DFT results

NiSn (Pnma) / DFT (PBEsol) / electronic DOS in a window of about ±0.2 eV centered on the Fermi energy 0.283 states/eV per atom
NbMoSe4 (Cm) / rev-vdW-DF2 / electronic DOS in a window of about ±0.2 eV centered on the Fermi energy 0.621 states/eV per atom
Nb3Sn(111) surface (Pm-3m), 7.2 Å thick film / WC (remark: doubtful: the k-mesh, or the interpolation on it, may be too coarse) / electronic DOS in a window of about ±0.2 eV centered on the Fermi energy 1.289 states/eV per atom
In, film, in (001) orientation,, around 9 angstroms thick, outermost indium swapped out for aluminum / DFT (PBE) (remark: doubtful) / electronic DOS in a window of about ±0.2 eV centered on the Fermi energy 0.363 states/eV per atom